r²SCAN+rVV10 run on clean α-Al₂O₃(0001), F atom (bonded to C, and to Al of the surface; one of 2 alike) of intact adsorbed hexafluoroacetylacetone (enol), coverage 0.73 per nm² (remark: at best metastable, as a reacted form is lower; a bond of the surface opens) finished: d(F–C) = 1.47 Å, interatomic distance of the F-Al bond (adsorbate to substrate) = 1.98 Å, height along the surface normal, measured from the adsorbate-free slab's topmost heavy atom = 2.1 Å
HSE06 hybrid DFT run on ordered Hf₀.₅Zr₀.₅O₂ in #7, Ti_Hf defect, polar orthorhombic phase, Hf and Zr in alternate (001) planes, charge -1, spin 1/2, about C1 symmetry, nucleus: O with 1 Hf at 2.01 Å, 1 Zr at 2.11 Å and 1 Ti at 2.13 Å, 2.13 Å from the atom with the most spin finished: ¹⁷O hyperfine coupling (A_xx + A_yy + A_zz)/3 = 1.89 MHz, uniaxial hyperfine constant b of the oxygen-17 nucleus (A∥ = a + 2b) = -1.51 MHz, eQV_zz/h at the ¹⁷O nucleus = 1.72 MHz, η_Q = 0.54, Voronoi spin population of the atom = 0.013 electrons
LAK on r²SCAN geometries run on amorphous indium zinc oxide with an atomic In:Zn ratio of 1:3, O atom (bonded to 1 In and 3 Zn at 1.91 to 2.24 Å), defect-free, quenched sample 3 (remark: such values missed their lab check; a learned potential made the glass) finished: oxygen-17 quadrupolar coupling C_Q = 2.04 MHz
PBEsol ΔSCF on r²SCAN+rVV10 geometries run on bare AlN(101̄0) surface, F atom (bonded to Si, and to Al of the surface; one of 2 alike) of intact adsorbed SiF4, coverage 1.08 per nm² (remark: not checked against measurements; at best metastable, as a reacted form is lower; less sure, as electrons probably drifted into a level that the hole pulls down) finished: F 1s XPS chemical shift referenced to the F atom bonded to Si in the free SiF₄ molecule = -0.20 eV
RPBE run on the L12 Al3Sc(111) / 15 O atoms per nm² / L12 Al3Sc(111) junction, listed from the bottom up, close-packed rows parallel, the two leads twinned (remark: the same calculation in r2SCAN missed its lab check; an idealized interface; the parted faces rebuild; a lower structure may exist) finished: minimum work of separation = 0.92 J/m2
r²SCAN-D4//ωB97X-D3(BJ) run on the gas-phase dissociative ionization e⁻ + GeMeBr → GeMe + Br⁺ + 2 e⁻ (remark: not checked against measurements) finished: thermochemical onset at 0 K = 15.46 eV
r²SCAN+rVV10 run on amorphous Si3N4 with 4.3 NH2 and 4.3 NH per nm², reaction N-H* + SiMe3(NHSiMe3) → N-SiMe3* + SiMe3(NH2) (SiMe3(NHSiMe3) = hexamethyldisilazane), 1.16 nm² cell (remark: not checked against measurements; its edge-sharing tetrahedra may be unusually reactive; one patch of a glass that a learned potential made; the slab has a lower form) finished: ΔE_r for forming the adsorbed products from the non-interacting reactants = -1.00 eV, reaction energy from the separated reactants to the separated products = -0.20 eV, byproduct desorption energy, E_des = 0.80 eV
harmonic transition-state theory on r²SCAN+rVV10//rev-vdW-DF2 run on bond-breaking step that turns adsorbed CH₃CC into adsorbed CH₂CC plus hydrogen adatom on Al/Ir-terminated IrAl(110) (remark: the same calculation in rev-vdW-DF2 missed its lab check on barriers) finished: log10 of the forward rate constant in s⁻¹ at 200 °C = 3.2, log10 of the forward rate constant in s⁻¹ at 300 °C = 4.9, log10 of the forward rate constant in s⁻¹ at 400 °C = 6.1, log10 of the reverse rate constant in s⁻¹ at 300 °C, per site at unit coverages = 3.9
RPBE run on single Ir adatom at a close-packed step of fcc Co(100) (remark: the same calculation in r2SCAN+rVV10 missed its lab check on barriers; the adatom is metastable, as it's lower once it enters or rearranges the surface) finished: terrace migration energy for hopping, upper terrace = 1.018 eV, activation energy for adatom hopping along the foot of the step = 0.383 eV, E_hop for descent over the step (from the upper edge) = 1.448 eV, E_ES (hopping), descent saddle relative to terrace saddle = 0.444 eV, step-descent barrier by exchange, from the upper step edge = 0.783 eV, Ehrlich–Schwoebel barrier for exchange (step-descent saddle energy minus terrace saddle energy) = -0.221 eV
HISS + one-dimensional multiphonon theory with HSE06 coupling run on zinc-blende ZnS, Sn_Zn defect, net spin 0 μB at charge +2 and 1 μB at charge +1 (remark: from an extrapolated curve; other routes probably dominate; such values missed their lab check badly, and real capture can be far faster) finished: σ_n (direct multiphonon, 300 K, q = +2) = 3.2e-17 cm²
ωB97M-V//ωB97X-D3(BJ) run on gas-phase dissociative ionization e⁻ + tmeda → (CH3)2NCH2CH2 + NMe2⁺ + 2 e⁻, parent molecule: tetramethylethylenediamine (remark: a ground state's spin is unsure; the ion is taken intact, though it has a lower isomer) finished: thermochemical onset at 0 K = 12.09 eV
r²SCAN ΔSCF run on boron nitride (BN) in #216, O_N–Va_N, charge 0, atom: B with 2 N at 1.69 Å and 1 B at 1.71 Å, 2.4 Å from the defect (remark: such values missed their lab check, which had only other elements) finished: B 1s BE shift vs. pristine crystal = -2.08 eV, B 1s initial-state CLS vs. defect-free bulk = -1.02 eV, final-state contribution to the B 1s core-level shift relative to the perfect crystal = -1.06 eV